r²SCAN predicts that Y3FeAg [P21/m] has a ρλ product along the least favorable axis of 89.6 ×10⁻¹⁶ Ω m². r²SCAN+rVV10 predicts that Ba2MgCl6 [P21/c] has a closest Mg–Cl contact distance of 2.46 angstrom and a closest Ba–Cl contact distance of 3.09 angstrom. r²SCAN predicts that Mg8Ir2Zn [C2/m] has an average volume per atom of 18.1 Å³/atom. r²SCAN+U gives Mn3Fe2Ge3O12 garnet an n-type DOS effective mass of 1.6 m_0, an effective density of states at the conduction band edge at 300 K of 5.2e+19 cm^-3, an E(next same-spin CB) − E(lowest CB) of 0.06 eV, an E_CBM(opposite spin) − E_CBM of 0.85 eV, a hole mass of 20 m_0 and a m*_DOS,h of 20 m_0. r²SCAN+rVV10 predicts that K2LaSbTe4 [P2/m] has a theoretical E_gap of 1.45 eV. r²SCAN gives Sr2Ir2Al3 [C2/m] an ε2 at 0.5 eV excluding the intraband (Drude) term of 62, an ε2 at 0.75 eV excluding the intraband (Drude) term of 42, an ε2 at 1 eV excluding the intraband (Drude) term of 31, an ε2 at 1.25 eV excluding the intraband (Drude) term of 25, an ε2 at 1.5 eV excluding the intraband (Drude) term of 19 and an ε2 at 2 eV excluding the intraband (Drude) term of 9.7. r²SCAN+rVV10 predicts that AgGa4S7 [Pmn21] has a m(Ag) of 0.06 μ_B. r²SCAN+rVV10 predicts that Cs4Pa3PuS12 [Im-3m] has an average volume per atom of 28.9 Å³/atom. r²SCAN+rVV10 shifted to the HSE06 gap predicts that C10H6N2S3 [P21] has a direct optical absorption onset E_onset at 1 μm⁻¹ of 3.13 eV, a theoretical absorption threshold measured from the band-gap energy of 0.51 eV, a direct optical absorption onset E_onset at 10 μm⁻¹ of 3.13 eV, an optical absorption coefficient for vertical transitions at a wavelength of 589 nm of 0.00 per μm and an ideal solar cell efficiency η (thickness L = 0.5 μm, direct absorption) of 2.6 %. r²SCAN predicts that ScZnSi [P63/mmc] has a Sc-3d N(EF) per eV per Sc atom of 0.35, a Zn-3d N(EF) per eV per Zn atom of 0.008 and a Si-3p N(EF) per eV per Si atom of 0.092. r²SCAN+rVV10 shifted to the HSE06 gap gives Rb2GeOSe2 [P-1] a refractive index n (λ → ∞) of 1.91, a high-frequency dielectric constant of 3.64, a RI at 589 nm of 1.98, a long-wavelength birefringence of 0.293, a birefringence Δn at 589 nm of 0.348 and an Abbe number of 17. r²SCAN predicts that Hf2ZrNi4Ge4 [Immm] has a CIELAB lightness L* of 76, a CIE 1976 a* coordinate of -2, a CIELAB b* of 3 and a chroma (C*ab) of 3. r²SCAN+rVV10 predicts that Rb2CdGaSb2 [Ibam] has an ε1 at 633 nm of 12 and an ε″(633 nm) of 15. r²SCAN+rVV10 gives CaLa4Te5 [I4/mmm] a N(EF) with SOC of 0.60 per eV per atom. r²SCAN predicts that Fe2NiPt6 [Fmmm] has a Fe-3d N(EF) per eV per Fe atom of 0.31, a Ni-3d N(EF) per eV per Ni atom of 0.53 and a Pt-5d N(EF) per eV per Pt atom of 0.33. r²SCAN gives ordered Zr1.5Ti1.5Au [Pmm2] a N(EF) with SOC of 0.88 per eV per atom.